Computed values

With r²SCAN with semicore states, we obtain for an O atom (bonded to 1 In, 1 Ga and 1 Zn at 1.81 to 2.19 Å) in amorphous In-Ga-Zn oxide (In:Ga:Zn = 5:1:6) (defect-free, quenched sample 1) (remark: such values missed their lab check; a learned potential made the glass) a quadrupole coupling C_Q of ¹⁷O of 4.96 MHz.

Calculations on an O atom (bonded to 2 In and 2 Ga at 1.82 to 2.26 Å) in non-crystalline In–Ga–Zn oxide with [In]:[Ga]:[Zn] = 2:2:1 (quenched structure 5, no defects) with HSE06 on r²SCAN geometries (remark: such values missed their lab check; a learned potential made the glass) yield a quadrupole coupling C_Q of ¹⁷O of -3.03 MHz.

With HSE06 on r²SCAN geometries, we obtain for an O atom (neighbours Zn at 1.90 Å (which has 4 O), Zn at 1.95 Å (4 O), Zn at 2.13 Å (4 O), In at 2.15 Å (6 O); 2.44 Å from the defect) at interstitial H (charge -1; as H on metal; nearest metals Zn at 1.7 Å, Zn at 1.7 Å, Zn at 2.6 Å, Zn at 2.6 Å and Zn at 2.7 Å) in amorphous InZnO_x (In/Zn = 1/3) (remark: such values missed their lab check; a learned potential made the glass; usually not the lowest form at this charge) a quadrupole coupling C_Q of ¹⁷O of -1.06 MHz and a field-gradient asymmetry η of 0.54.

Calculations on an O atom (bonded to 1 In, 1 Ga and 1 Zn at 1.86 to 2.10 Å) in low-density non-crystalline InGaZnO$_4$ (mass density 5.24 g/cm³) (quenched structure 5, no defects) with HSE06 on r²SCAN geometries (remark: such values missed their lab check; a learned potential made the glass) yield a quadrupole coupling C_Q of ¹⁷O of 5.95 MHz.

Calculations on an O atom (bonded to 3 Ga; 3.14 Å from the defect) at interstitial H (charge +1; as a hydroxyl; nearest metals Ga at 2.5 Å, Ga at 2.5 Å, Ga at 2.7 Å, Ga at 2.8 Å and Ga at 3.1 Å) in amorphous InGaO_x (In/Ga = 1/5) with LAK on r²SCAN geometries (remark: such values missed their lab check; a learned potential made the glass) yield a quadrupole coupling C_Q of ¹⁷O of 3.23 MHz.

Calculations on an O atom (bonded to 1 In and 2 Ga; to 1 In, 2 Ga and 1 Zn without the defect; 2.24 Å from the defect) at an O vacancy holding one H (charge -1; as H on metal; the missing O was bonded to 2 In, 1 Ga and 1 Zn; nearest metals In at 2.0 Å, Zn at 2.0 Å, Ga at 2.5 Å, In at 2.6 Å and Zn at 3.1 Å) in non-crystalline In–Ga–Zn oxide with [In]:[Ga]:[Zn] = 1:3:6 with LAK on r²SCAN geometries (remark: such values missed their lab check; a learned potential made the glass; the structure isn't a minimum in HSE06; metals trap two of the electrons, and in HSE06 such forms are almost never as stable as charge +1; includes a lasting rearrangement of the glass) yield a quadrupole coupling C_Q of ¹⁷O of 4.18 MHz.

Calculations on an O atom (bonded to 1 In and 2 Ga at 1.88 to 2.18 Å) in non-crystalline In–Ga–Zn oxide with [In]:[Ga]:[Zn] = 4:2:3 (quenched structure 2, no defects) with r²SCAN with semicore states (remark: such values missed their lab check; a learned potential made the glass) yield a quadrupole coupling C_Q of ¹⁷O of 5.41 MHz.

With HSE06 on r²SCAN geometries, we obtain for an O atom (bonded to 4 In; 3.41 Å from the defect) at an O vacancy holding two H (charge +2; as one H on metal and a hydroxyl; the missing O was bonded to 2 In, 1 Ga and 1 Zn; nearest metals Zn at 1.9 Å, In at 2.2 Å, Ga at 2.4 Å, In at 2.6 Å and Zn at 3.2 Å) in non-crystalline In–Ga–Zn oxide with [In]:[Ga]:[Zn] = 2:1:2 (remark: such values missed their lab check; a learned potential made the glass) a quadrupole coupling C_Q of ¹⁷O of -0.79 MHz.

Calculations on an O atom (bonded to 1 In and 2 Ga at 1.82 to 2.28 Å) in amorphous InGaO_x (In/Ga = 1/1) (quenched structure 4, no defects) with HSE06 on r²SCAN geometries (remark: such values missed their lab check; a learned potential made the glass) yield a quadrupole coupling C_Q of ¹⁷O of 6.09 MHz.

With DFT (r2SCAN), we obtain for an O atom (bonded to 3 Ga; 2.48 Å from the defect) at an O vacancy (charge +2; the missing O was bonded to 3 Ga; nearest metals Ga at 2.3 Å, Ga at 2.4 Å, Ga at 2.7 Å, Ga at 3.0 Å and Ga at 3.3 Å) in a-Ga$_2$O$_3$ (remark: such values missed their lab check; a learned potential made the glass) a quadrupole coupling C_Q of ¹⁷O of 5.41 MHz and a field-gradient asymmetry η of 0.44.

With LAK on r²SCAN geometries, we obtain for an O atom (bonded to 4 Zn at 1.88 to 2.34 Å) in amorphous GaZnO_x (Ga/Zn = 1/5) (quenched structure 2, no defects) (remark: such values missed their lab check; a learned potential made the glass; the sign means little, as η is near 1) a quadrupole coupling C_Q of ¹⁷O of -2.90 MHz.

With DFT (r2SCAN), we obtain for an O atom (bonded to 1 In and 3 Zn; 3.87 Å from the defect) at an O vacancy (charge +2; the missing O was bonded to 4 Zn; nearest metals Zn at 1.9 Å, Zn at 2.3 Å, Zn at 2.3 Å, Zn at 2.6 Å and Zn at 3.1 Å) in amorphous InZnO_x (In/Zn = 1/5) (remark: such values missed their lab check; a learned potential made the glass) a quadrupole coupling C_Q of ¹⁷O of 1.91 MHz and a field-gradient asymmetry η of 0.89.